## bare Pt(111) versus amorphous SiO2 with 4.1 OH per nm², initial uptake of tricarbonyl(trimethylenemethane)ruthenium after the inhibitor trimethoxy(propyl)silane (100 Pa; a full layer wherever it stays), precursor at 10 Pa
transition-state theory on optB88-vdW//r²SCAN+rVV10 (no better than guessing on published processes) results
remark: r2SCAN+rVV10 missed its lab check on sticking probabilities; first steps on ideal surfaces, not a film's selectivity; one patch of a glass that a learned potential made; the reference surface relaxed to a lower form; the slab has a lower form; this approach missed its lab check on selectivity; uptake on Pt(111) is rough
log10 of the uptake selectivity for Pt(111) over SiO<sub>2</sub> (ratio of rates) at 250 °C: 16.1
log10 of the uptake selectivity for Pt(111) over SiO<sub>2</sub> (ratio of rates) at 350 °C: 14.4